Calculated properties

| Formula | Symmetry | Theory | Remark | Result |
|---|---|---|---|---|
| Ga<sub>3</sub>MnRu<sub>4</sub> | R-3m | PBEsol+DMFT | not the ground state | highest long-lived on-site d-electron moment in the paramagnetic (PM) phase 2.997 Bohr magnetons; highest instantaneous on-site magnetic moment of the d electrons 3.294 Bohr magnetons |
| Ba2IrO4 | I4/mmm | PET-OMat-S (machine-learned potential) | without LO-TO splitting | top zone-centre optical mode 528 cm-1 |